Simulation summary

Within HSE06, neutral ruthenium on the cobalt site in strontium ruthenium cobalt arsenide SrRuCoAs₂ in I-4m2 (25-atom cell, from the pure elements) (remark: doubtful: it includes the strain energy of another functional's geometry) is found to have an energy of formation of -0.98 eV.

A neutral Ti interstitial in TiNi3Si4 in Pm (32-atom cell, from the pure elements) was studied in PBEsol (remark: doubtful: a label or description may not fit the structure that was computed), where its energy of formation equals -0.67 eV.

Within r2SCAN, a neutral lithium interstitial defect in cadmium pyrophosphate in P-1 (44-atom cell, from the pure elements) is found to have an energy of formation of -0.29 eV.

Within vdW-DF-cx, a neutral hydrogen-site vacancy (site 3 of 4) in H₈CdCuO₄Cl₄ in P-1 (36-atom cell, from the pure elements) (remark: doubtful: it includes the strain energy of another functional's geometry) is found to have an energy of formation of 2.39 eV.